Computed values

amorphous oxide of In and Zn in the atomic ratio 2:1, O atom (bonded to 3 In and 1 Zn; 3.06 Å from the defect) at interstitial H (charge -1; as H on metal; nearest metals In at 1.8 Å, In at 1.8 Å, In at 3.2 Å, In at 3.5 Å and In at 3.6 Å) by HSE06 on r²SCAN geometries (remark: such values missed their lab check; a learned potential made the glass; usually not the lowest form at this charge; includes a lasting rearrangement of the glass) => ¹⁷O quadrupole coupling constant (C_Q) 3.64 MHz
Sn-decorated Σ3(111)/[11̄0] coherent twin GB in fcc-Ir, dopant on Ir site, 5.21 dopant atoms/nm² by PBEsol + SOC + Landauer transport (remark: the same calculation in r2SCAN missed its lab check on pure metals' clean boundaries; may not be converged) => RA_doped − RA_clean 0.444 fΩ m², area-specific resistance 0.582 fΩ m², mean probability of electron backscattering at the interface 51.4 %, Landauer conductance per unit cross-sectional area 0.8839 ×10¹⁵ S/m²
bare α-quartz SiO2(0001), closed by siloxane bridges, reaction WF6 → WF5* + F* (dissociative adsorption), 1.44 nm² cell by RPBE//r²SCAN+rVV10 (remark: r2SCAN+rVV10 missed its lab check on barriers; another bond may react more easily; may be largely strain) => reverse barrier 0.13 eV
amorphous oxide of Ga and Zn in the atomic ratio 1:1, Ga atom (bonded to 4 O; 3.78 Å from the defect) at an O vacancy with one H 2.2 Å away (charge -1; as H on metal; the missing O was bonded to 2 Ga and 2 Zn; the metals nearest to the vacant site are Ga at 1.4 Å, Ga at 1.6 Å, Zn at 2.1 Å, Zn at 2.6 Å and Zn at 2.7 Å) by r2SCAN meta-GGA (remark: such values missed their lab check; a learned potential made the glass; metals trap two of the electrons) => ⁷¹Ga C_Q 13.6 MHz, quadrupolar asymmetry 0.64
IrO2 in P42/mnm, Zn on O's site by optB86b-vdW on r²SCAN geometries (remark: not checked against measurements) => solution energy of Zn relative to bulk Zn and O₂ 4.43 eV
Ni monomer at an A step (square microfacet) on Pt(111) by DFT (PBEsol) => step-foot site energy referenced to the terrace -0.962 eV
Au/1T-PtSe₂ monolayer (single adatom) by transition-state theory on PBEsol with r²SCAN+rVV10's prefactor (remark: the same calculation in r2SCAN+rVV10 missed its lab check on barriers) => single-path hopping rate in the most favourable direction at 25 °C 1.1e+09 s⁻¹, single-path hopping rate in the most favourable direction at 100 °C 4.5e+09 s⁻¹, single-path hopping rate in the most favourable direction at 250 °C 2.2e+10 s⁻¹, single-path hopping rate in the most favourable direction at 400 °C 5.2e+10 s⁻¹
the reaction Si3H8* → SiH3SiH2SiH2* + H* on Si-terminated PtSi(011) (axes b < a < c) precovered with 5.1 F per nm², 1.58 nm² cell by rev-vdW-DF2 (remark: this method missed its lab check on clean surfaces' barriers; it may split as it lands) => activation barrier relative to the adsorbed reactant 0.39 eV
reaction Mo((CH₃)₃CN)2(N(CH₃)₂)2* → Mo((CH₃)₃CN)2(CH₃NCH₂)(N(CH₃)₂)* + H* on Mo(321) precovered with 9.0 NH per nm², periodic surface cell of 1.67 square nanometres by harmonic transition-state theory on optB88-vdW//rev-vdW-DF2 (remark: the same calculation in rev-vdW-DF2 missed its lab check on clean surfaces' barriers; the layer rearranges into a higher form than its reference, and a lower one may exist; it may split as it lands; the search may have missed a lower arrangement of the layer; may be too fast, as any rise to the separated fragments isn't counted) => log10(kf/s⁻¹) at 200 °C 7.9, log10(kf/s⁻¹) at 300 °C 9.0, log10(kf/s⁻¹) at 400 °C 9.9
oxygen interstitial (O_i) in the vicinity of the interface between HfO₂/SiO₂ and Si₀.₅Ge₀.₅(001) coherently strained to silicon, a-SiO₂, 0.1 Å from interface 1 = upper Si₀.₅Ge₀.₅(001) surface in contact with SiO₂, 2-fold Si-bonded in the 0 state, 2-fold in the -2 state by TASK (remark: one site in one model; one charge is only metastable; the defect moves or rebonds away from this site; not converged with the cell's size; the same calculation in HSE06 missed its lab check) => defect transition level (0/-1) above EV of Si₀.₅Ge₀.₅ 1.71 eV, defect transition level (0/-2) above EV of Si₀.₅Ge₀.₅ 1.27 eV, defect transition level (-1/-2) above EV of Si₀.₅Ge₀.₅ 0.83 eV
(110) face of GaSb with no preadsorbed species, etch step CH3F(g) → CH3 (on 1 Sb) + F (on 1 Ga) (CH3F breaking its C-F bond), lateral cell size: 1.58 nm² by transition-state theory on RPBE//r²SCAN+rVV10 (remark: not checked against measurements) => common logarithm of the rate in s⁻¹ per empty site for crossing the barrier from the gas at 1 Torr and 25 °C -13.3, common logarithm of the rate in s⁻¹ per empty site for crossing the barrier from the gas at 1 Torr and 250 °C -6.8, common logarithm of the rate in s⁻¹ per empty site for crossing the barrier from the gas at 1 Torr and 600 °C -3.1
ordered Ga₀.₈₇₅Al₀.₁₂₅As in F4̄3m, no. 216, Cr interstitial, ordered alloy, under the most favorable growth conditions for the defect, Δμ_Cr = -0.07 eV relative to the elemental phase by r²SCAN with HSE06 band edges (remark: a lower state may be missing; not checked against measurements) => formation energy in the +3 charge state with the Fermi level at the valence band maximum 1.60 eV, formation energy in the +2 charge state with the Fermi level at the valence band maximum 1.27 eV, formation energy in the +1 charge state with the Fermi level at the valence band maximum 1.21 eV, defect formation energy with EF halfway between the VBM and CBM 1.95 eV